crystal & space group & method & N(E) within ~0.2 eV of E$_F$ [states/eV per atom] \\
\hline
Y5PtAu4 & P4/mmm & MS-PBEl & 0.556 \\